Simulation summary

With GGA-PBEsol, we obtain for CsCuSe (Cmcm) an electron effective mass of 0.34 m0.